Computed values

According to DD-RSH-CAM, Ge at the Ga position in tetragonal GaAlSb$_2$ (space group P-4m2) (alloy with an ordered atomic arrangement) has a nearest-neighbour distance d$_{NN}$ of Ge (neighbour: Sb), charge +1 of 2.66 angstrom, a distance of the Ge atom from the lattice site, charge +1 of 0.01 angstrom, a nearest-neighbour distance d$_{NN}$ of Ge (neighbour: Sb), charge 0 of 2.71 angstrom and a distance of the Ge atom from the lattice site, charge 0 of 0.04 angstrom.